Computed values

* α-quartz silicon(IV) oxide: PBEsol+D3(BJ) (remark: doubtful: it includes the strain energy of another functional's geometry) E − E(C2/c) -3.50 meV per atom